Simulation summary

low-cristobalite SiO$_{2}$(101) carrying 4.9 single (Q³) SiOH groups per 100 Å², reaction O-Sn(tBu)(NMe2)2* + H2O → O-Sn(tBu)(NMe2)(OH)* + HNMe2 (co-reactant's ligand exchange; following O-H* + Sn(tBu)(NMe2)3 → O-Sn(tBu)(NMe2)2* + HNMe2; the grafted Sn is bonded to one O of the surface), 1.63 nm² supercell; r2SCAN+rVV10; slab HOMO energy vs. vacuum before reaction -5.40 eV; E$_{LUMO}$ − E$_{vac}$ of the slab before reaction -1.45 eV; change in outward dipole moment per cell from the initial surface to the transition state 0.00 e Å